Computed values

compound & space group & system & experiment & functional & remark & result \\
\hline
ordered ZnS$_{0.5}$Se$_{0.5}$ & No. 156 & biaxially strained by +3% in the (0001) plane & - & B3LYP & - & calculated maximum gap around the Fermi energy 2.955 eV; calculated ε(lowest unoccupied) − ε(highest occupied) 2.955 eV \\
GeSiN$_2$O & No. 1 & substitutional Al on the Ge site, 1 of 7 replaced & - & r2SCAN meta-GGA & - & lattice parameter a 2.986 angstrom; lattice constant b 4.814 angstrom; unit-cell parameter c 5.337 angstrom; mean dopant–neighbour distance over the 4 closest atoms 1.809 angstrom; change in average atomic volume 1.897 % \\
GaBP$_2$(11-20) surface & No. 156 & 5.3 Å slab & - & WC & - & E$_{vac}$ − E$_{VBM}$ 5.29 eV \\
RuCoSi$_2$(100) surface & No. 4 & 13.7 Å slab & - & GGA-PBE & doubtful: it includes the strain energy of another functional's geometry & surface energy γ 2.47 J m⁻² \\
ilmenite TiFeO$_3$(10-11) surface & No. 148 & 8.3 Å slab & - & GGA-PBEsol & - & surface energy γ 1.14 J m⁻² \\
4H-stannic sulfide & No. 186 & - & - & PET-MAD-S 1.6+D3(BJ) (machine-learned potential) & - & mean atomic volume 23.0 Å3/atom \\
In3Ga3Sb2As4 & Cm & - & - & GGA-PBEsol & - & E$_{form}$ -0.16 eV/atom \\
FeSi-type RuSi & P213 & (001) surface, 9.4 Å film & - & GGA-PBE & - & electron work function 4.51 eV \\
InGa4As5 & Imm2 & (100) surface, 4.1 Å film & - & SevenNet-l3i5 (machine-learned potential) & - & surface energy γ 0.43 J m⁻² \\
hafnium dioxide & No. 137 & substitutional N on the O site, doped with 6.25% nitrogen and biaxially strained by -2% in the (001) plane & undoped HfO2 (monoclinic, P21/c): band gap = 5.7 eV & GGA-PBEsol & - & calculated maximum gap around the Fermi energy 3.510 eV; calculated ε(lowest unoccupied) − ε(highest occupied) 0.000 eV \\
delta′-Ti2N & I41/amd & neutral O interstitial, 30-atom cell, Ti-rich & - & rSCAN & doubtful: it includes the strain energy of another functional's geometry & formation energy E$_f$ -5.09 eV \\
SrPtSi & No. 198 & substitutional Ba on the Sr site, 1 of 8 replaced & - & PET-OMat-S (machine-learned potential) & - & substitution energy 0.22 eV \\
AlBN$_2$(11-20) surface & No. 156 & 5.7 Å slab & - & GGA-PBEsol & - & electron affinity 2.81 eV \\
ordered MgSn$_{0.5}$Si$_{0.5}$O$_3$ & No. 146 & - & - & HSE06 hybrid DFT & - & calculated energy band gap 5.07 eV \\
platinum disulphide & No. 164 & freestanding sheet, 5 layers thick & - & HSEsol & - & calculated direct band gap 1.500 eV \\
TiMo$_2$(001) surface & No. 69 & 6.6 Å slab & - & GGA-PBEsol & - & electron work function 4.90 eV \\
ordered Al$_{0.25}$In$_{0.5}$Ga$_{0.25}$As$_{0.5}$Sb$_{0.5}$ & No. 25 & - & - & r2SCAN meta-GGA & doubtful: it includes the strain energy of another functional's geometry & energy of mixing ΔE$_{mix}$ (reference states: In$_3$GaAs$_2$Sb$_2$ and Al$_3$GaAs$_2$Sb$_2$, both in space group Pmm2) 6.426 meV atom⁻¹ \\
Ge$_{11}$Si$_3$ & No. 1 & substitutional In on the Ge site (site 6 of 11), 1 of 22 replaced & - & PET-MAD-S 1.6 (machine-learned potential) & - & substitution energy 0.40 eV \\
ordered MoS$_{1.5}$Te$_{0.5}$ & No. 156 & neutral vacancy on the S sublattice (site 3 of 3), pure-element reservoirs, 24-atom supercell & - & DFT-LDA & doubtful: it includes the strain energy of another functional's geometry & formation energy E$_f$ 3.65 eV \\
niobium gallium carbide(10-10) surface & No. 194 & 8.0 Å slab & - & DFT-LDA & - & electron work function 4.43 eV \\
In2GaAs2Sb & P3m1 & Hg substituting for Ga, 1 in 4 & - & PET-OMAD-S (machine-learned potential) & - & substitution energy 0.74 eV \\
ordered Sn$_{0.5}$Si$_{0.5}$O$_2$(100) surface & No. 4 & 9.3 Å slab & - & PBE+D3(BJ) & - & electron affinity 5.53 eV \\
HfTaC$_2$ & No. 123 & - & - & DFT-LDA & - & N(E) within ~0.2 eV of E$_F$ 0.262 states/eV per atom; average electron speed at the Fermi level 8.097 10⁵ m/s \\
ordered Sb$_2$Se$_{1.5}$Te$_{1.5}$ & No. 12 & - & - & PET-OMAD-S (machine-learned potential) & - & incompressibility 32 GPa \\